Computed values

Crystal	Space group	Case	Theory	Remark	Result
SiFI(a) → SiF(a) + I(a) on the Si-terminated (112) face of the tetragonal polymorph of MoSi2	-	-	rev-vdW-DF2	not checked against measurements; the surface itself rearranges	reaction energy (each species adsorbed separately) -0.23 eV
bare Cu(111)	-	bis(cyclopentadienyl)ruthenium adsorbed on a full inhibitor layer of aniline (bound by aniline → C6H6N* + ½ H2; 5.4 per nm²), less one molecule per cell,, 1.48 nm² cell	transition-state theory on rev-vdW-DF2//r2SCAN+rVV10	not checked against measurements; with estimated vibrations	Arrhenius activation energy of molecular desorption (250 °C) 0.42 eV; log10 of the rate constant of molecular desorption in s⁻¹ (150 °C) 11.2; log10 of the rate constant of molecular desorption in s⁻¹ (250 °C) 12.2; log10 of the rate constant of molecular desorption in s⁻¹ (350 °C) 12.9
the gas-phase ligand exchange TiI4 + Al(CH3)3 → Ti(CH3)I3 + Al(CH3)2I	-	-	ωB97X-D3(BJ)	-	Ti-C distance (new bond in the first product) 2.01 Å; Ti-C Mayer bond order (new bond in the first product) 1.23; Hirshfeld charge on the Ti in the first product 0.27 e; Al-I distance (new bond in the second product) 2.47 Å; Al-I Mayer bond order (new bond in the second product) 1.13; Hirshfeld charge on the Al in the second product 0.53 e
perovskite (SrTiO3)_8 cell with 1 O missing and Ga occupying 2 of the Ti positions	-	lowest arrangement found, stress-free, space group Pmm2, pseudocubic axes a ≤ b ≤ c	LDA	the same calculation in r2SCAN+rVV10 missed its lab check; the cell is polar, so this may be a frozen ferroelectric's response; omits the quantum motion that keeps real SrTiO3 non-polar	soft-mode frequency along a 136 cm-1; soft-mode frequency along b 129 cm-1; soft-mode frequency along c 83 cm-1; soft-mode share of the ionic permittivity along a 0.42; soft-mode share of the ionic permittivity along b 0.27; soft-mode share of the ionic permittivity along c 0.66
wurtzite aluminum nitride	-	complex of a nitrogen-site vacancy and an aluminum-site vacancy, charge +1, spin 1/2, about C1 symmetry, nucleus: N with 4 Al at 1.88 to 1.90 Å, 2.91 Å from the atom with the most spin, the lower in isotropic coupling's size of 2 such	r2SCAN on HSE06 geometries	in a test radical the isotropic part was over 25% off the all-electron value	isotropic ¹⁴N hyperfine coupling a 4.01 MHz; axial ¹⁴N hyperfine coupling b (A∥ = a + 2b) 1.93 MHz
F_O in amorphous In-Ga-Zn-O (In:Ga:Zn = 2:1:2)	-	O site originally coordinated by Ga (1.90 Å) and three Zn (2.05, 2.05 and 2.05 Å)	HISS	a learned potential made the glass; not checked against measurements; one site in one model	reaction energy of filling the O vacancy (negative if favourable) (from ½F2, charge 0 when empty and +1 when filled, Fermi level at the conduction band minimum) -5.08 eV; reaction energy of filling the O vacancy (negative if favourable) (from ½F2, charge +2 when empty and +1 when filled, Fermi level at the conduction band minimum) -4.73 eV
elementary step SiH3I* + * → SiH3* + I* on Mo3Si(110) with Si termination	-	-	harmonic transition-state theory on rev-vdW-DF2	this method missed its lab check on barriers; it probably has a faster way to split	log10 of the forward rate constant in s⁻¹ (200 °C) 11.9; log10 of the forward rate constant in s⁻¹ (300 °C) 12.0; log10 of the forward rate constant in s⁻¹ (400 °C) 12.1; log10 of the backward rate constant in s⁻¹ (300 °C, per site at unit coverages) 9.5; log10 of the reaction probability per collision from the gas (300 °C) 0.0
CH3CO* → CH3* + CO* on Co(0001)	-	-	optB88-vdW//rev-vdW-DF2	not checked against measurements	reaction energy (each species adsorbed separately) -0.51 eV
gaseous SnCpCl3	-	-	PBE0-D3(BJ)	-	dipole moment 3.08 D; HOMO energy -7.18 eV; calculated HOMO-LUMO gap 4.66 eV; zero-point energy 228.3 kJ/mol; standard entropy at 298 K 444 J/(mol K); harmonic wavenumber of the strongest infrared band 378 cm-1
HZO	Pc	aluminum-on-hafnium substitution, polar orthorhombic phase, Hf and Zr in alternate (001) planes, charge 0, spin 1/2, about C1 symmetry, nucleus: Al with 6 O at 1.90 to 2.00 Å, part of the defect, 1.97 Å from the atom with the most spin	HSE06	a lower, rearranged state exists; the isotropic part lacks core polarization	principal ²⁷Al hyperfine value (smallest in size) -22.9 MHz; principal ²⁷Al hyperfine value (middle in size) -25.6 MHz; principal ²⁷Al hyperfine value (largest in size) -25.9 MHz
Zn/Ta co-substituted wurtzite AlN with cation-site fractions of 33.3% Zn and 16.7% Ta	-	σ = 0, single SQS configuration, Al24Zn16Ta8N48	HSE06	the same calculation in r2SCAN+rVV10 missed its lab check	optical permittivity perpendicular to c 5.17; optical permittivity along c 5.52
amorphous Ga2O3 (a-Ga2O3)	-	Ga atom (bonded to 5 O at 1.89 to 2.02 Å), defect-free quenched configuration #1	LAK on r2SCAN geometries	such values missed their lab check; a learned potential made the glass	quadrupole coupling C_Q of ⁷¹Ga 18.4 MHz